Simulation summary

Compound; Case; Functional; Density of states within about 0.4 eV of the Fermi level [states/eV per atom]
β-Ta2N; Cd substituting for Ta, on 1 of 18 sublattice sites; r2SCAN+rVV10; 0.318